DFT results

Task: estimate the RPBE//r2SCAN+rVV10 result for the etch step (*N)3SiF + HF(g) + NH3(g) → (*N)2SiF2 + *NH + NH3(g) (HF breaking the Si-N back bond, with NH3 as the proton's relay) on amorphous Si3N4 with 4.3 NH2 and 4.3 NH per nm² (at the Si that starts bonded to F at 1.60, N at 1.73, N at 1.76 and N at 1.78 Å, whose 1.73 Å bond breaks, 1.16 nm² cell) (remark: not checked against measurements; its edge-sharing tetrahedra may be unusually reactive; one patch of a glass that a learned potential made; one site of one small amorphous model; other bonds change too; the surface is metastable, as it has a lower form).
Answer: energy of the separated products relative to the separated reactants 0.17 eV and reaction energy from separated reactants to adsorbed products 0.08 eV

Task: estimate the a collision-limit estimate on CCSD(T)//PBE0-D3(BJ) result for the gas-phase reaction RhH(PF3)4 → RhH(PF3)3 + PF3 (remark: not checked against measurements).
Answer: log10 k∞ (s⁻¹), upper bound, 200 °C 6.1, log10 k∞ (s⁻¹), upper bound, 300 °C 8.7 and log10 k∞ (s⁻¹), upper bound, 400 °C 10.4

Task: estimate the r2SCAN+rVV10 result for a 4-atom Ta cluster on bare AlN(10-10) (lowest form found, unreacted with the surface) (remark: this method missed its lab check; the program warned about an electronic state; the flat form isn't level).
Answer: energy gain per atom on clustering of isolated adatoms (positive if clustering is favorable) 1.52 eV, detachment energy of one atom to an isolated adatom 2.33 eV, E_f/atom, referenced to the bulk metal 2.14 eV and binding energy per atom relative to free atoms (positive = bound) 6.16 eV

Q: What does DD-PBE0 on HSE06 geometries give for Fe on Zr's site in monoclinic ZrO2 in P21/c (charge 0, spin 2, about C1 symmetry, nucleus: Zr with 7 O at 2.04 to 2.27 Å, 3.15 Å from the atom with the most spin) (remark: the ground state is unsure)?
A: The integrated spin magnetization in the atom's Voronoi volume is 0.002 electrons.

Q: What does HSE06 (partly with r2SCAN force constants) + T-matrix and Boltzmann transport give for B on As's site in zinc-blende AlAs in F-43m (charge -2, no free-carrier scattering, 1e20 defects/cm³) (remark: the same calculation in r2SCAN missed its lab check on dopants that give free carriers; the defect's scattering is probably a little low)?
A: The lattice thermal conductivity at 300 K with defect scattering from force-constant changes only is 68.1 W/(m·K).

Q: What does r2SCAN give for a Cl dopant on an Al site in ruthenium aluminide in Pm3̄m (remark: not checked against measurements)?
A: The relative formation energy of Cl (most stable site = 0) under extreme Ru-rich conditions, at which a native defect forms at no energy cost is 0.00 eV, the relative formation energy of Cl (most stable site = 0) under extreme Al-rich conditions, at which a native defect forms at no energy cost is 1.60 eV and the formation energy relative to the most stable Cl site, at the midpoint of the chemical potential range is 0.65 eV.

Task: estimate the HSE06 result for a substitutional Al impurity at the Zr site next to an O vacancy (Al(Zr)–V(O)) in HfZrO4 in #7 (polar orthorhombic phase, Hf and Zr in alternate (001) planes, charge +2, spin 1/2, on the O site with 2 Hf and 2 Zr at a mean 2.19 Å, about C1 symmetry, nucleus: Zr with 7 O at 2.04 to 2.51 Å, 2.51 Å from the atom with the most spin) (remark: the isotropic part is numerically unsure by about 3 MHz; the isotropic part lacks core polarization).
Answer: smallest-magnitude principal value of the ⁹¹Zr hyperfine tensor 4.10 MHz, intermediate-magnitude principal value of the ⁹¹Zr hyperfine tensor 4.92 MHz and A(⁹¹Zr) principal value (largest in magnitude) 5.13 MHz

Q: What does transition-state theory on RPBE//r2SCAN+rVV10 give for the reaction Si2H6(g) → SiH3* + SiH3* (dissociative adsorption; SiH3 goes to the Si atom and SiH3 to the Ga atom) at the two atoms of one dimer (bare Si and bare Ga) on otherwise H-terminated Si(001)-(2×1) (2.36 nm² cell) (remark: r2SCAN+rVV10 missed its lab check on barriers)?
A: The log10 of the number of barrier crossings per second per free site from the gas at 1 Torr, 400 °C is -3.5, the log10 of the number of barrier crossings per second per free site from the gas at 1 Torr, 600 °C is -2.1, the log10 of the number of barrier crossings per second per free site from the gas at 1 Torr, 800 °C is -1.2 and the log10 of the number of barrier crossings per second per free site from the gas at 1 Torr, 1000 °C is -0.5.

Task: estimate the r2SCAN result for interstitial O at the coincidence interface of C54 TiSi2(001) with Ru(0001) (most stable interstitial site, one solute atom per 0.79 nm², matched at 1:3 surface cells, rotated by 29.9°, Ru strained by 2% and 1.4%, with a the shortest axis and c the longest) (remark: not checked against measurements; an idealized interface, with no sites tried inside the Ru).
Answer: segregation energy relative to an interstitial site in bulk TiSi2 (negative = favourable) -0.56 eV

Q: What does RPBE ΔSCF on r2SCAN+rVV10 geometries give for a surface Si atom (bonded to 4 Ni and Si, and to O of the adsorbate; 0.1 Å below the adsorbate-free surface's top heavy atom) beside reacted Cr(CO)6 (split into C5CrO5 (on Ni and Si) and CO (on Ni)) on clean (010) face of orthorhombic NiSi (Pnma, shortest axis b) (coverage 0.89 per nm²) (remark: its lab check passed, but had no case like this; the thin slab distorts; the surface is metastable, as it has a lower form; other products may be lower)?
A: The Fermi-referenced Si 2p3/2 XPS binding energy calibrated to a single measured peak is 100.09 eV and the Si 2p3/2 core-level shift with respect to the substrate line is 0.41 eV.

Task: estimate the HSE06 on r2SCAN geometries result for an H atom (neighbours Zn at 1.65 Å (which has 3 O), In at 2.04 Å (5 O); nearest O at 2.78 and 2.94 Å) at an O vacancy holding one H (charge +1; as H on metal; the missing O was bonded to 1 In, 1 Ga and 1 Zn; nearest metals Zn at 1.7 Å, In at 2.1 Å, Ga at 2.5 Å, Ga at 3.0 Å and Zn at 3.6 Å) in amorphous indium gallium zinc oxide with an atomic ratio of In:Ga:Zn = 2:1:1 (remark: such values missed their lab check, which had only other elements; a learned potential made the glass; includes a lasting rearrangement of the glass).
Answer: ²H quadrupolar coupling constant (C_Q) 0.059 MHz and asymmetry ηQ of the quadrupole coupling tensor 0.29

Q: What does LAK ΔSCF on r2SCAN geometries give for an O atom (neighbours Ga at 1.79 Å (which has 4 O), In at 2.15 Å (6 O), In at 2.16 Å (6 O); 3.67 Å from the defect) at an O vacancy (charge 0; the missing O was bonded to 1 In and 2 Zn; nearest metals In at 1.2 Å, Zn at 2.3 Å, Zn at 2.4 Å, In at 3.0 Å and Zn at 3.1 Å) in amorphous indium gallium zinc oxide with an atomic ratio of In:Ga:Zn = 2:1:3 (remark: not checked against measurements; a learned potential made the glass; includes a lasting rearrangement of the glass)?
A: The ΔBE(O 1s) relative to the O mean in the defect-free film is 0.05 eV.

Q: What does r2SCAN+rVV10 give for the reaction Al(CH3)3(g) + H* → Al(CH3)2* + CH4(g) (exchange with a surface group; the two bonds swap partners) at a surface Si atom at a step's edge on H-covered (000-1) surface of the 4H polytype of SiC, with bilayer steps (2.62 nm² cell)?
A: The d_Al-Si (new bond, final state) is 2.46 angstrom.

Q: What does harmonic transition-state theory on RPBE//rev-vdW-DF2 give for the reaction Al(CH3CH(CH2)CH3)3Cl* → Al(CH3CH(CH2)CH3)2Cl* + CH3CH(CH2)CH3* on Al-terminated γ-TiAl(110) (remark: only an estimate, as no saddle converged)?
A: The log10 k_fwd (s⁻¹) at 200 °C is 8.9, the log10 k_fwd (s⁻¹) at 300 °C is 9.7, the log10 k_fwd (s⁻¹) at 400 °C is 10.2 and the log10(k_rev/s⁻¹) at 300 °C, per site at unit coverages is 6.7.

Task: estimate the PBEsol result for the band of the symmetric Ge-H stretch of GeH3 bonded to Ge (one mode per cell) at the reacting site after the step GeH4(g) → GeH3* + H* (at the two atoms of one dimer (bare Si and bare Ge)) on otherwise H-terminated Si(001)-2×1 (2.4 nm² cell) (remark: not checked against measurements; the product may have lower forms).
Answer: infrared intensity per cell for polarization perpendicular to the surface 27 km/mol

Task: estimate the RPBE on rescaled PBEsol geometries result for a self-supporting film (orientation (111), thickness 0.68 nm) of Pt in #225 (3 atomic layers, 300 K, current along [1-21]) (remark: not checked against measurements).
Answer: Sharvin conductance per unit width 15.2 G₀/nm, Sharvin conductance per unit cross section GSh/A 1.70 ×10¹⁵ S/m², ballistic conductance per unit area relative to bulk 0.833 and electrical conductivity normalized to the bulk value for the same constant relaxation time 0.701